Computed values

| Crystal | Case | Theory | Remark | Result |
|---|---|---|---|---|
| periclase (magnesium oxide) | substitutional F impurity at the O site next to a substitutional Ti impurity at the Mg site, charge +1, spin 1, about C4v symmetry, nucleus: O with 6 Mg at 2.09 to 2.10 Å, 4.69 Å from the atom with the most spin, mean of 4 alike | DD-PBE0 on HSE06 geometries | - | a$_{iso}$(¹⁷O) -0.34 MHz; axial component of the ¹⁷O hyperfine tensor, (A∥ − A$_{iso}$)/2 -0.14 MHz; ¹⁷O quadrupole coupling constant -0.03 MHz; atomic spin population (Voronoi partitioning) 0.001 electrons |
| Ni(CH$_2$CHCH$_2$)$_2$* → Ni(CH$_2$CHCH$_2$)* + CH$_2$CHCH$_2$* on H-precovered, Si-terminated NiSi$_2$(111) (7.8 H/nm²) | supercell area of 1.15 nm² | harmonic transition-state theory on RPBE//rev-vdW-DF2 | may be too fast, as any rise to the separated fragments isn't counted | log10 of the reactive sticking coefficient at 300 °C, neglecting site blocking by the layer -7.7 |
| one V atom on suspended single-layer 1H-MoSe$_2$ with a vacancy cluster of one Mo plus its six nearest-neighbour Se atoms | - | r²SCAN+rVV10 | this method missed its lab check; the top is a crossing of two electronic states; includes a lasting relaxation of the sheet; the empty opening is metastable | energy of the transition state for crossing the sheet, with the free atom as zero -5.79 eV; saddle-point energy for V permeation through the sheet, relative to bulk V -0.88 eV; energy of the penetration transition state referenced to the adatom on the pristine sheet -3.82 eV |
| amorphous indium zinc oxide with an atomic In:Zn ratio of 1:1 | H on metal at an O vacancy holding one H (charge -1; with two electrons trapped on metals) | HSE06 on r²SCAN geometries | such values missed their lab check, which had only other elements; a learned potential made the glass; most sites may ionize in a larger cell; some sites aren't minima in HSE06; most sites are probably less stable than at charge +1 | mean magnitude of the ²H quadrupolar coupling constant C_Q over 18 sites 0.058 MHz; ²H C_Q magnitude (min. of 18 sites) 0.034 MHz; ²H quadrupole coupling e²qQ/h (C_Q), largest magnitude among 18 sites 0.075 MHz; standard deviation (1σ) of the magnitude of the ²H quadrupolar coupling constant C_Q over 18 sites 0.013 MHz; average absolute quadrupolar coupling constant C_Q of H-2, 3 sites bonded to 2 In 0.065 MHz; size of the quadrupole coupling C_Q of ²H, mean over the 4 sites where it's bonded to 1 In and 1 Zn 0.059 MHz |
| amorphous Ga-Zn oxide (Ga:Zn = 1:2) | O atom (bonded to 1 Ga and 3 Zn; 2.88 Å from the defect) at an O vacancy (charge +2; the missing O was bonded to 1 Ga and 3 Zn; nearest metals Zn at 2.5 Å, Zn at 2.7 Å, Zn at 2.8 Å, Zn at 2.9 Å and Ga at 3.0 Å) | HSE06 on r²SCAN geometries | such values missed their lab check; a learned potential made the glass; includes a lasting rearrangement of the glass | ¹⁷O quadrupolar coupling constant C_Q 3.61 MHz |
| amorphous SiO2 with 4.1 OH per nm² | band of the rock of CH3 bonded to Si (mixed with the antisymmetric Si-C stretch of CH3 bonded to Si; the 3rd highest in wavenumber of 3 such; one mode per cell) at the reacting site after the step O-H* + SiMe3(NC4H8) → O-SiMe2(NC4H8)* + CH4, 1.5 nm² cell | r²SCAN+rVV10 | one small patch, and a learned potential made the glass; the product may have lower forms | participation of the named motion in the band 60 % |
| O interstitial near the SiO$_2$–Si(110) interface | 3.2 Å into the amorphous SiO2 from interface 1, bonded to 2 Si at charge 0, bonded to 1 H + 1 Si at charge -2 | DFT-r2SCAN | one site in one model; its rebonding leaves an atom further out short of a bond; the defect moves or rebonds away from this site; not converged with the cell's size; the same calculation in HSE06 missed its lab check | effective electron correlation energy, U_eff, of the defect in charge state -1 -0.50 eV |
| Si on Ga's site with added H near the interface of SiO2 on the polar faces of GaN | 3.3 Å into the GaN from interface 1, the Ga face, (0001), of GaN against SiO2 | TASK | one site in one model; shallow levels aren't counted; its depth differs with its charge | stable defect charge at E$_F$ − E$_V$ = 0, with E$_V$ that of GaN 2 e; thermodynamically stable charge state at E$_F$ = E$_{CBM}$ in GaN 0.00 e |
| near-interface V_O in a Hf$_{0.5}$Zr$_{0.5}$O$_2$/SiO$_2$/Si(001) heterostructure | 0.6 Å into the amorphous SiO2 from interface 2, the first interface of SiO2 with Hf0.5Zr0.5O2, at a site bonded to 2 Si, Fermi level at the VBM of Si, against O2 molecules | HISS | one site in one model; not converged with the cell's size; not checked against measurements | formation energy, charge state +2 6.17 eV |
| amorphous indium gallium oxide with an atomic In:Ga ratio of 1:2 | O atom (neighbours Ga at 1.87 Å (which has 4 O), In at 2.08 Å (5 O), In at 2.11 Å (5 O)), defect-free, melt-quenched sample 8, broadened by 1 eV, energy scale aligned to the experimental peak of ZnO | r²SCAN with a full core hole | not checked against measurements; a learned potential made the glass | absolute height of the 1st of 4 peaks in the oxygen K-edge absorption spectrum 0.91 Mb; O K-edge XANES peak height (absolute cross section, 2nd of 4 peaks) 1.05 Mb; σ$_{peak}$ (O K-edge XAS, peak 3 of 4) 0.82 Mb; maximum cross-section of the 4th of 4 peaks in the O K-edge absorption spectrum 0.35 Mb |
| wurtzite GaN with Ca on 12.5% of the cation sites and Sn on 12.5% of the cation sites | stress-free, one quasi-random Ga36Ca6Sn6N48 cell, uniform polarization reversal through the layered hexagonal structure | r²SCAN+rVV10 | - | saddle-point volume per cation site 24.10 Å^3; c/a ratio at the transition state 1.367; computed E$_g$ (at the transition state) 0.94 eV |
| otherwise H-covered Si(001)-2×1 with rebonded SB steps | reaction SiH2CH3* + H* → SiH2* + CH4(g) (elimination from an adsorbed fragment; the group's CH3 leaves with the other site's H) at two neighbouring rebonded atoms at a step's foot (Si-SiH2CH3 and Si-H), 4.73 nm² cell | transition-state theory on r²SCAN+rVV10 | not checked against measurements | log10 of the rate constant in s⁻¹ from the start of the path at 400 °C -8.9; log10 of the rate constant in s⁻¹ from the start of the path at 600 °C -3.9; log10 of the rate constant in s⁻¹ from the start of the path at 800 °C -0.7; log10 of the rate constant in s⁻¹ from the start of the path at 1000 °C 1.4 |